Simulation summary

| crystal | symmetry | functional | result | experiment |
|---|---|---|---|---|
| Pd$_{2}$AuCu$_{3}$Sn$_{6}$ | R3, #146 | PET-MAD-S 1.6 (machine-learned potential) | C$_{44}$ 41.91 GPa; frequency of the highest optical mode at Γ in the computed cell 219.9 cm⁻¹; ΔE$_{mix}$ vs. R3 AuCuSn$_{2}$ and R3 PdCuSn$_{2}$ -5.164 meV atom⁻¹; Hill-averaged Poisson ratio 0.372; speed of sound (longitudinal, polycrystalline) 3.634 km/s; S-wave velocity of the polycrystalline material 1.641 km/s | - |
| TaMoS4 | P-6m2 | r2SCAN+rVV10 | C$_{44}$ 11.30 GPa | - |
| Cd2Hg6SeSTe6 | R3m | PET-MAD-S 1.6 (machine-learned potential) | C$_{44}$ 8.94 GPa; frequency of the highest optical mode at Γ in the computed cell 226.6 cm⁻¹; ΔE$_{mix}$ vs. R3m CdHg$_{3}$SeTe$_{3}$ and R3m CdHg$_{3}$STe$_{3}$ 0.833 meV atom⁻¹; Hill-averaged Poisson ratio 0.370; speed of sound (longitudinal, polycrystalline) 2.811 km/s; S-wave velocity of the polycrystalline material 1.277 km/s | - |
| Ti$_{3}$VC$_{2}$N$_{2}$ | R3m, #160 | PET-OMAD-S (machine-learned potential) | C$_{44}$ 188.0 GPa; Hill-averaged Poisson ratio 0.241 | - |
| Ti$_{2}$NbN$_{3}$ | I4/mmm, #139 | PET-OMAD-S (machine-learned potential) | C$_{44}$ 103.2 GPa | - |
| ordered Cd$_{0.2}$Zn$_{0.8}$Se$_{0.6}$Te$_{0.4}$ | R3m, #160 | PET-OMAD-S+D3(BJ) (machine-learned potential) | C$_{44}$ 17.76 GPa | - |
| MgSiO$_{3}$ | R32, #155 | PBE | C$_{44}$ 119.0 GPa; frequency of the highest optical mode at Γ in the computed cell 801.4 cm⁻¹; Hill-averaged Poisson ratio 0.251; speed of sound (longitudinal, polycrystalline) 9.874 km/s; S-wave velocity of the polycrystalline material 5.694 km/s; Θ$_{D}$ (elastic) 907.4 K | MgSiO3 (bridgmanite, Pnma): longitudinal speed of sound = 10.94 km/s; MgSiO3 (enstatite, Pbca): Poisson's ratio = 0.22; MgSiO3 (perovskite, Pnma): transverse speed of sound = 6.69 km/s (298 K); MgSiO3 (phase not stated): Debye temperature = 710 K |
| HfMoN$_{2}$ | P-6m2, #187 | PET-OMat-S (machine-learned potential) | C$_{44}$ 118.8 GPa; Hill-averaged Poisson ratio 0.310; speed of sound (longitudinal, polycrystalline) 6.227 km/s; S-wave velocity of the polycrystalline material 3.270 km/s; Θ$_{D}$ (elastic) 493.4 K | - |
| ZnAlInSe4 | I-4 | PET-OMat-S+D3(BJ) (machine-learned potential) | C$_{44}$ 29.55 GPa; frequency of the highest optical mode at Γ in the computed cell 362.2 cm⁻¹; ΔE$_{mix}$ vs. I-4 ZnIn$_{2}$Se$_{4}$ and I-4 ZnAl$_{2}$Se$_{4}$ -0.774 meV atom⁻¹; Hill-averaged Poisson ratio 0.263; speed of sound (longitudinal, polycrystalline) 3.724 km/s; S-wave velocity of the polycrystalline material 2.112 km/s | - |
| Ga3Sc2AlP6 | P31m | MACE-MPA-0 (machine-learned potential) | C$_{44}$ 22.70 GPa; frequency of the highest optical mode at Γ in the computed cell 382.1 cm⁻¹; Hill-averaged Poisson ratio 0.341; speed of sound (longitudinal, polycrystalline) 5.764 km/s; S-wave velocity of the polycrystalline material 2.833 km/s; Θ$_{D}$ (elastic) 334.2 K | - |
| Cs$_{3}$K$_{3}$ZnSe$_{4}$ | P6$_{3}$mc, #186 | PET-OMat-S (machine-learned potential) | C$_{44}$ 6.75 GPa; frequency of the highest optical mode at Γ in the computed cell 161.7 cm⁻¹; ΔE$_{mix}$ vs. P63mc K$_{6}$ZnSe$_{4}$ and P63mc Cs$_{6}$ZnSe$_{4}$ 16.71 meV atom⁻¹; Hill-averaged Poisson ratio 0.311; speed of sound (longitudinal, polycrystalline) 2.626 km/s; S-wave velocity of the polycrystalline material 1.374 km/s | - |
| HfWN2 | P-6m2 | PET-OMat-S (machine-learned potential) | C$_{44}$ 171.6 GPa; Hill-averaged Poisson ratio 0.243 | - |
| ZrWTe8 | P422 | PET-OMat-S (machine-learned potential) | C$_{44}$ 10.08 GPa | - |
| ordered Cd$_{0.4}$Zn$_{0.6}$S$_{0.8}$Se$_{0.2}$ | R3m, #160 | PET-OMat-S+D3(BJ) (machine-learned potential) | C$_{44}$ 19.07 GPa | - |
| AuCu2AsS4 | P-42m | PET-OMat-S (machine-learned potential) | C$_{44}$ 25.76 GPa | - |
| ordered Hg$_{0.5}$Zn$_{0.5}$Te | P-4m2, #115 | PBE | C$_{44}$ 30.47 GPa; Hill-averaged Poisson ratio 0.319; speed of sound (longitudinal, polycrystalline) 3.423 km/s; S-wave velocity of the polycrystalline material 1.766 km/s; Θ$_{D}$ (elastic) 185.0 K | - |
| Ga2AlPAs2 | I-4m2 | PET-OMat-S (machine-learned potential) | C$_{44}$ 52.07 GPa | - |
| Na$_{3}$PSe$_{4}$ | P-42$_{1}$c, #114 | PET-OMAD-S (machine-learned potential) | C$_{44}$ 9.00 GPa | - |
| In2Ga2Se3Te | P3m1 | MACE-MPA-0+D3(BJ) (machine-learned potential) | C$_{44}$ 9.87 GPa; Hill-averaged Poisson ratio 0.274 | - |
| InSiGeNbO8 | I-4m2 | SevenNet-l3i5+D3(BJ) (machine-learned potential) | C$_{44}$ 58.60 GPa; frequency of the highest optical mode at Γ in the computed cell 904.6 cm⁻¹; ΔE$_{mix}$ vs. I-4m2 InSi$_{2}$NbO$_{8}$ and I-4m2 InGe$_{2}$NbO$_{8}$ 4.945 meV atom⁻¹; Hill-averaged Poisson ratio 0.338; speed of sound (longitudinal, polycrystalline) 7.492 km/s; S-wave velocity of the polycrystalline material 3.711 km/s | - |
| SnSiC2 | P3m1 | MACE-MPA-0+D3(BJ) (machine-learned potential) | C$_{44}$ 71.54 GPa | - |
| wurtzite AlAs | P6$_{3}$mc, #186 | revPBE | C$_{44}$ 31.90 GPa | - |
| Sn$_{2}$GeSeTe$_{2}$ | P3m1, #156 | PET-OMAD-S (machine-learned potential) | C$_{44}$ 30.15 GPa; Hill-averaged Poisson ratio 0.271 | - |
| CoCu | P-6m2, #187 | SevenNet-0 (machine-learned potential) | C$_{44}$ 37.56 GPa | - |